First-principles data

CaTiTeO6 [P312], Cr on Ti's site | r2SCAN with HSE06 band edges | transition level above valence band (+2/+1) 0.69 eV | transition level below conduction band (+2/+1) 3.60 eV | transition level above valence band (+1/0) 1.55 eV | transition level below conduction band (+1/0) 2.74 eV | transition level above valence band (0/-1) 2.73 eV | transition level below conduction band (0/-1) 1.57 eV
monoclinic V2O3(SeO3)2 [P2_1/c], H in an interstitial position (H_{i}) | hybrid DFT (HSE06) (remark: further charges may be stable) | transition level above valence band (+1/0) 2.05 eV | transition level below conduction band (+1/0) 1.25 eV
tetragonal ordered AlSb0.5As0.5 [I-42d], Al monovacancy (V_{Al}) | hybrid DFT (HSE06) (remark: further charges may be stable) | transition level above valence band (+1/-1) 0.51 eV | transition level below conduction band (+1/-1) 1.32 eV | transition level above valence band (-1/-2) 0.93 eV | transition level below conduction band (-1/-2) 0.90 eV | transition level above valence band (-2/-3) 1.39 eV | transition level below conduction band (-2/-3) 0.44 eV
monoclinic Sb4(P2Se6)3 [P2_1/c], substitutional As on the Se site (As_{Se}), site multiplicity 4, Wyckoff letter e, coordinates 0.16 0.65 0.11 | hybrid DFT (HSE06) | transition level above valence band (+1/-1) 0.78 eV | transition level below conduction band (+1/-1) 1.29 eV